Computed values

r2SCAN+D4 run on TeI2Br (P-42_1m, #113) finished: calculated density = 4.41 g cm⁻³, E_compound − E_competing phases = 48 meV atom⁻¹
r2SCAN run on Tc2BH (Cmcm, #63) finished: calculated density = 9.57 g cm⁻³, cohesive energy (E_coh) = 5.40 eV atom⁻¹, Fermi-level density of states = 0.534 per eV per atom
r2SCAN+rVV10 run on AuScS2 (R-3m) finished: calculated density = 5.68 g cm⁻³, E_compound − E_competing phases = 36 meV atom⁻¹, cohesive energy (E_coh) = 4.91 eV atom⁻¹
r2SCAN run on ThPaPt2 intermetallic (P2_1/m, #11) finished: calculated density = 14.59 g cm⁻³, cohesive energy (E_coh) = 6.98 eV atom⁻¹, Fermi-level density of states = 0.99 per eV per atom
r2SCAN run on La2Ir2In intermetallic (P4/mbm, #127) finished: calculated density = 10.84 g cm⁻³, E_compound − E_competing phases = 77 meV atom⁻¹, cohesive energy (E_coh) = 5.61 eV atom⁻¹, Fermi-level density of states = 0.45 per eV per atom
r2SCAN run on As2P2S4 (P2_1/c, #14) finished: calculated density = 2.64 g cm⁻³, E_compound − E_competing phases = 43 meV atom⁻¹, cohesive energy (E_coh) = 3.19 eV atom⁻¹
r2SCAN run on TlCl (Fm-3m) finished: calculated density = 5.98 g cm⁻³, E_compound − E_competing phases = 7 meV atom⁻¹, cohesive energy (E_coh) = 2.86 eV atom⁻¹; vs experiment: density 6.37 g/cm³ (NaCl structure); TlCl (Pm-3m): cohesive energy 2.6 eV per atom
r2SCAN run on Ag2GeWO6 (R3, #146) finished: calculated density = 7.44 g cm⁻³, E_compound − E_competing phases = 65 meV atom⁻¹, cohesive energy (E_coh) = 4.93 eV atom⁻¹
r2SCAN+rVV10 run on RhTe2 (rhodium telluride) (C2/m, #12) finished: calculated density = 8.36 g cm⁻³, E_compound − E_competing phases = -44 meV atom⁻¹, cohesive energy (E_coh) = 4.09 eV atom⁻¹, Fermi-level density of states = 0.19 per eV per atom; vs experiment: RhTe2 (pyrite, Pa-3): density 8.89 g/cm³ (polycrystal, X-ray density from lattice parameter)
r2SCAN run on Na2BaNb2O7 (I4/mmm) finished: calculated density = 4.88 g cm⁻³, E_compound − E_competing phases = 27 meV atom⁻¹, cohesive energy (E_coh) = 5.90 eV atom⁻¹
r2SCAN+rVV10 run on MgIrAs (magnesium iridium arsenide) (Pnma, #62) finished: calculated density = 9.93 g cm⁻³, E_compound − E_competing phases = 92 meV atom⁻¹, cohesive energy (E_coh) = 4.61 eV atom⁻¹, Fermi-level density of states = 0.315 per eV per atom
r2SCAN+rVV10 run on Na4H3 (R-3m) finished: calculated density = 1.35 g cm⁻³, cohesive energy (E_coh) = 1.87 eV atom⁻¹, Fermi-level density of states = 0.072 per eV per atom